According to r2SCAN+U shifted to the HSE06 gap, trigonal lanthanum cobalt iridium oxide (LaCoIrO6) [P312] has a long-wavelength refractive index of 2.59, a high-frequency dielectric constant ε∞ of 6.73, a refractive index at 589 nm of 3.42, a long-wavelength birefringence of 0.127, a birefringence Δn at 589 nm of 0.203 and a direct absorption edge (α = 1 μm⁻¹) of 1.76 eV.
According to r2SCAN shifted to the HSE06 gap, monoclinic K2LiInMo3O12 [P21] has a long-wavelength refractive index of 1.83, a high-frequency dielectric constant ε∞ of 3.33, a refractive index at 589 nm of 1.86, a long-wavelength birefringence of 0.006, a birefringence Δn at 589 nm of 0.006 and an Abbe number of 31.
At the r2SCAN+rVV10 shifted to the HSE06 gap level, monoclinic Na2CaI2Br2 [C2/m] shows a long-wavelength refractive index of 1.82, a high-frequency dielectric constant ε∞ of 3.30, a refractive index at 589 nm of 1.86, a long-wavelength birefringence of 0.056, a birefringence Δn at 589 nm of 0.065 and an Abbe number of 27.
According to r2SCAN shifted to the HSE06 gap, Ba2Re6S11 [R-3c] has a long-wavelength refractive index of 3.10, a high-frequency dielectric constant ε∞ of 9.59, a refractive index at 589 nm of 3.59, a long-wavelength birefringence of 0.174, a birefringence Δn at 589 nm of 0.453 and a direct absorption edge (α = 1 μm⁻¹) of 2.15 eV.
At the r2SCAN+rVV10 shifted to the HSE06 gap level, SrSn2Se3 [Pmc21] shows a long-wavelength refractive index of 3.42, a high-frequency dielectric constant ε∞ of 11.7, a refractive index at 589 nm of 4.25, a long-wavelength birefringence of 0.213, a birefringence Δn at 589 nm of 0.593 and a direct absorption edge (α = 1 μm⁻¹) of 1.19 eV.
According to r2SCAN shifted to the HSE06 gap, trigonal ZnS (zinc monosulfide) [P3m1] has a long-wavelength refractive index of 2.28, a high-frequency dielectric constant ε∞ of 5.21, a refractive index at 589 nm of 2.37, a long-wavelength birefringence of 0.007, a birefringence Δn at 589 nm of 0.009 and an Abbe number of 20. As measured, ZnS (phase not stated) has a refractive index of 2.26 (at 3000 nm). As measured, ZnS (sphalerite, F-43m) has an electronic permittivity of 5.2. As measured, ZnS (wurtzite, P63mc) has a size of the birefringence of 0.004 (single crystal, at 1400 nm).
According to r2SCAN+U+rVV10 shifted to the HSE06 gap, Rb2CoCl4 [Pnma] has a long-wavelength refractive index of 1.64, a high-frequency dielectric constant ε∞ of 2.68, a refractive index at 589 nm of 1.66, a long-wavelength birefringence of 0.018, a birefringence Δn at 589 nm of 0.019 and an Abbe number of 42.
According to r2SCAN shifted to the HSE06 gap + SOC, NaTlTeCl6 [P-31c] has a long-wavelength refractive index of 2.06, a high-frequency dielectric constant ε∞ of 4.23, a refractive index at 589 nm of 2.21, a long-wavelength birefringence of 0.019, a birefringence Δn at 589 nm of 0.026 and a direct absorption edge (α = 1 μm⁻¹) of 2.68 eV.
According to r2SCAN+rVV10 shifted to the HSE06 gap, monoclinic barium gadolinium chloride (Ba2GdCl7) [P21/c] has a long-wavelength refractive index of 1.74, a high-frequency dielectric constant ε∞ of 3.04, a refractive index at 589 nm of 1.76, a long-wavelength birefringence of 0.016, a birefringence Δn at 589 nm of 0.016 and an Abbe number of 55.
According to r2SCAN shifted to the HSE06 gap, tetragonal potassium sodium copper hydride (KNa2CuH4) [I-4] has a long-wavelength refractive index of 1.90, a high-frequency dielectric constant ε∞ of 3.59, a refractive index at 589 nm of 2.02, a long-wavelength birefringence of 0.026, a birefringence Δn at 589 nm of 0.043 and an Abbe number of 8.5.
At the r2SCAN shifted to the HSE06 gap level, RhSb2 [P21/c] shows a long-wavelength refractive index of 5.28, a high-frequency dielectric constant ε∞ of 27.9, a refractive index at 589 nm of 5.12, a long-wavelength birefringence of 0.240, a birefringence Δn at 589 nm of 0.684 and a direct absorption edge (α = 1 μm⁻¹) of 0.64 eV.
According to r2SCAN+rVV10 shifted to the HSE06 gap, monoclinic Rb2MnSeS2 [C2/m] has a long-wavelength refractive index of 2.44, a high-frequency dielectric constant ε∞ of 5.96, a refractive index at 589 nm of 3.03, a long-wavelength birefringence of 0.560, a birefringence Δn at 589 nm of 2.095 and a direct absorption edge (α = 1 μm⁻¹) of 1.14 eV.